Calculated properties

crystal & symmetry & system & functional & result & experiment \\
\hline
smithsonite (ZnCO3) & R-3c & - & DFT-r2SCAN & a-axis length 4.650 Å; lattice parameter c 14.96 Å; mass density 4.459 g cm⁻³; avg. NN distance r$_{NN}$ 1.449 Å & a = 4.653, c = 15.026 Å (smithsonite), density 4.3 g/cm³ (smithsonite) \\
Cu$_{2}$ScAlO$_{4}$ & #12 & uniaxial strain ∥ [010]: +1% & DFT-r2SCAN & a-axis length 11.44 Å; cell length b 3.060 Å; lattice parameter c 5.288 Å; mass density 4.771 g cm⁻³; avg. NN distance r$_{NN}$ 1.881 Å; min. Cu–1NN distance 1.843 Å & - \\